{"compound": "KCuS", "space_group": "Pnma", "system": "(001) surface, 12.4 Å film", "method": "r2SCAN+D3(BJ)-ATM", "electron affinity [eV]": 2.38}
{"compound": "HgGeSe(110)", "space_group": "Pmn2₁", "system": "16.6 Å film", "method": "hybrid DFT (HSE06)", "electron affinity [eV]": 4.43}
{"compound": "ordered Ga₂Se₁.₅Te₁.₅(010)", "space_group": "Cm", "system": "8.1 Å film", "method": "WC", "electron affinity [eV]": 3.75}
{"compound": "Mg₂SiO₄ (magnesium orthosilicate)", "space_group": "Fddd", "system": "(001) slab, 13.5 Å film", "method": "HISS", "electron affinity [eV]": 2.58}